Simulation summary

monoclinic CaO$_4$ (space group C2/m) by r2SCAN+rVV10 → bulk modulus K 74 GPa
monoclinic B$_2$Pd$_2$Y (space group C2/c) by DFT (r2SCAN) → bulk modulus K 157 GPa
Re2OsAl4Si2 (space group P4/mmm) by DFT (r2SCAN) → bulk modulus K 216 GPa
tetragonal Ge$_2$HgTe$_2$Zr$_2$ (space group I4/mmm) by DFT (r2SCAN) → bulk modulus K 34 GPa
rhombohedral CGd$_2$I (space group R$\bar{3}$m) by DFT (r2SCAN) → bulk modulus K 66 GPa
Ti3Sn (space group Cmcm), no spin by DFT-PBE → bulk modulus K 116 GPa
tetragonal Cu$_2$O$_4$Pb (space group I4$_1$/a) by DFT (r2SCAN) → bulk modulus K 153 GPa
tetragonal Ru$_2$Si$_2$U (space group I4/mmm) by DFT (r2SCAN) → bulk modulus K 168 GPa [measured: bulk modulus 137 GPa (fct, adiabatic, approximate)]
hexagonal AuScSi (space group P$\bar{6}$m2) by DFT (r2SCAN) → bulk modulus K 125 GPa
rhombohedral B$_4$SZr$_3$ (space group R$\bar{3}$m) by DFT-PBE → bulk modulus K 199 GPa
orthorhombic AsGdS (space group Pnma) by DFT (r2SCAN) → bulk modulus K 85 GPa
tetragonal HNaO (space group P4$_1$22) by DFT-PBE → bulk modulus K 25 GPa